Simulation summary

## diamond cubic Si (space group Fd-3m), interstitial Be, charge +1, spin 1/2, about D3d symmetry, nucleus: Si with 4 Si at 2.35 to 2.36 Å, 5.25 Å from the atom with the most spin, mean of 6 alike
r2SCAN on HSE06 geometries results
spin density integrated over the atom's Voronoi cell: 0.005 electrons